At the DFT-PBEsol level, Sb substituting for Se (site 2 of 2) in Zn8S3Se2Te3 in Pm (1 in 4) (remark: doubtful) shows a net spin magnetic moment per cell of 0.333 μB and a largest on-site spin moment of 0.079 μB.
According to DFT (LDA), a neutral Mg vacancy defect (14-fold site) in Mg5AgZn2 in Fmmm, #69 (32-atom cell, from the pure elements) (remark: doubtful: it includes the strain energy of another functional's geometry) has a defect formation energy of 1.75 eV.
At the DFT-r2SCAN level, a substitutional Se impurity at the Sb site in InGa4As4Sb in Imm2, #44 (1 in 5) shows a lattice constant a of 4.134 angstrom, a b of 4.119 angstrom, a c-axis lattice parameter of 29.40 angstrom, an average distance from the dopant site to its 4 nearest neighbors of 2.578 angstrom and a per-atom volume change ΔV/V0 of 0.033 %.
At the DFT-HSE06 level, Pd2NiSiGe3 in Cm, #8 shows a near-Fermi-level density of states (DOS, window half-width ≈ 0.4 eV) of 0.301 states/eV per atom.
At the DFT-HSE06 level, a neutral Ba self-interstitial in Ba2MgZn3Ga4 in P-4m2, #115 (30-atom cell, from the pure elements) (remark: doubtful: it includes the strain energy of another functional's geometry) shows a defect formation energy of 3.37 eV.
According to DFT-PBEsol, the (11-20) surface plane of CuAl4 in R-3m, #166 (11.2 Å film) has a work function Φ of 4.23 eV.
According to DFT-HSE06, the (010) surface of Sr3Zn2Sn2 in Immm (12.0 Å film) has a calculated bandgap of 0.00 eV.
At the DFT-PBEsol level, a substitutional Cu impurity at the Ni site (site 2 of 3) in Co2Pt2Ni3 in R3m, #160 (16.7% Cu) (remark: doubtful: differences from other cells or methods may come from unequal k-meshes, smearings or other settings) shows a net spin magnetic moment per cell of 11.47 μB.
At the rVV10 level, a substitutional Ti impurity at the Se site (site 3 of 3) in zirconium triselenide (ZrSe3) in P2_1/m, #11 (1 in 24) shows a lattice constant a of 5.516 angstrom, a b of 3.752 angstrom, a c-axis lattice parameter of 9.525 angstrom, an average distance from the dopant site to its 4 nearest neighbors of 2.606 angstrom and a per-atom volume change ΔV/V0 of -1.444 %.
According to DFT-r2SCAN, In2GaP2As in I-4m2, #119 has a lattice constant a of 4.106 angstrom and a c-axis lattice parameter of 17.56 angstrom.
At the DFT-PBEsol level, the (101) surface plane of PdAuAl4 in P4/mmm, #123 (10.3 Å film) shows a work function Φ of 4.13 eV.
At the r2SCAN+SOC level, a neutral Ta-on-Ga antisite in Ta4CuGa in I422, #97 (24-atom cell, from the pure elements) (remark: doubtful: it includes the strain energy of another functional's geometry) shows a defect formation energy of 3.06 eV.
At the DFT (LDA) level, the (100) surface plane of TaCoNi in I4mm, #107 (4.7 Å film) shows a net spin moment of 0.21 Bohr magnetons per atom.
At the DFT-HSE06 level, the (11-20) surface of AuCoO2 in R-3m (10.0 Å film) shows a net spin moment of 0.29 Bohr magnetons per atom.
According to DFT-r2SCAN, the (10-11) surface plane of Fe2Co2Al in R-3m, #166 (9.9 Å film) has a work function Φ of 3.96 eV.
According to PET-OMat-S (machine-learned potential), a neutral Sn-on-Ge antisite (next to 3 Si and 1 Sn) in Sn2Si4C3Ge3 in P1 (24-atom cell, from the pure elements) has a defect formation energy of 0.92 eV.
At the DFT-r2SCAN level, CoNiGe in P-62m, #189 shows a lattice constant a of 6.579 angstrom, a c-axis lattice parameter of 2.749 angstrom, a density ρ of 9.200 g/cm³, a mean nearest-neighbour (NN) spacing of 2.380 angstrom and a separation of the closest pair of atoms of 2.340 angstrom.
At the HSE12s level, the (001) surface plane of MgTaGe in P4/nmm, #129 (14.0 Å film) shows a calculated bandgap of 0.00 eV.
According to AM05, a substitutional Pb impurity at the Mo site in MoFe4Pt in F-43m, #216 (1 in 4) (remark: doubtful) has a near-Fermi-level density of states (DOS, window half-width ≈ 0.4 eV) of 0.931 states/eV per atom, an electron spin polarization in an energy window around EF of -12.46 %, a net spin magnetic moment per cell of 31.45 μB and a largest on-site spin moment of 2.097 μB.
According to MS1, a sheet of YInI6 in C2, #5 (3 layers) has an ionization potential (IP) of 6.67 eV.
At the DFT-HSE06 level, a substitutional Zn impurity at the Si site (next to 6 Hf and 2 Si) in hafnium disilicide (HfSi2) in C2/c, #15 (1 in 20) shows an energy of substitution of 0.15 eV.
At the SCAN+rVV10 level, Ti substituting for Al in Fe3Al in Fm-3m (1 in 8) (remark: doubtful) shows a near-Fermi-level density of states (DOS, window half-width ≈ 0.4 eV) of 0.733 states/eV per atom, an electron spin polarization in an energy window around EF of -49.56 %, a net spin magnetic moment per cell of 58.77 μB and a largest on-site spin moment of 2.634 μB.
At the EAM (force field) level, the (10-10) surface of Fe2Co in P-3m1 (6.9 Å film) shows a surface energy of 1.92 J/m².
According to DFT-HSE06, a substitutional Al impurity at the Ge site in clinopyroxene cobalt metagermanate (1 in 8) (remark: doubtful: it includes the strain energy of another functional's geometry) has an energy of substitution of -2.09 eV.
According to DFT-r2SCAN, a neutral Ir vacancy defect in La2MnIr3 in R-3m, #166 (24-atom cell) has a near-Fermi-level density of states (DOS, window half-width ≈ 0.4 eV) of 0.656 states/eV per atom, an electron spin polarization in an energy window around EF of -10.16 %, a net spin magnetic moment per cell of 14.17 μB and a largest on-site spin moment of 3.767 μB.
At the HSE06+D3(BJ) level, a neutral Se vacancy defect (site 8 of 8) in In5Ga3Se8 in Pm, #6 (32-atom cell, from the pure elements) (remark: doubtful: it includes the strain energy of another functional's geometry) shows a defect formation energy of 2.68 eV.
At the r2SCAN+D3(BJ) level, a sheet of Mg2VBr6 in C2/m (1 layer) shows a net spin moment of 0.33 Bohr magnetons per atom.
According to DFT-r2SCAN, the (11-20) surface plane of Pd5AgSn3 in P6_3/mcm, #193 (7.9 Å film) has a near-Fermi-level density of states (DOS, window half-width ≈ 0.2 eV) of 0.449 states/eV per atom.
At the DFT-PBEsol level, a neutral Pt vacancy defect in Fe3CoPtNi3 in Fmmm, #69 (32-atom cell) shows an average outward displacement of the defect's nearest neighbors of -0.065 angstrom and a maximum displacement of a host atom from its unrelaxed position of 0.094 angstrom.
At the DFT-r2SCAN level, a neutral Al-on-Mn antisite (next to 6 Al, 2 Ga and 4 Mn) in Mn4GaAl3 in Pmmm (32-atom cell, from the pure elements) shows a defect formation energy of 0.60 eV.
According to DFT-PBEsol, BaVNiP2 in I-4m2, #119 has a net spin moment of 0.19 Bohr magnetons per atom.
According to DFT-PBEsol, Sc3In3TiSe8 in R-3m, #166 has a heat of formation of -1.17 eV per atom.